Simulation summary

formula & symmetry & case & functional & remark & isotropic part of the ⁸⁹Y hyperfine tensor [MHz] & A$_{dip}$(⁸⁹Y) (A∥ = A$_{iso}$ + 2A_dip) [MHz] \\
\hline
cubic Y2O3 & Ia-3 & Si on Y's site next to a vacancy of Y, charge -1, spin 1/2, on the Y site with 6 O at a mean 2.28 Å and the Y site with 6 O at a mean 2.28 Å, about C1 symmetry, nucleus: Y with 6 O at 2.19 to 2.53 Å, 2.19 Å from the atom with the most spin & r²SCAN on HSE06 geometries & this charge is never the stable one; the isotropic part lacks core polarization & 9.25 & 0.06 \\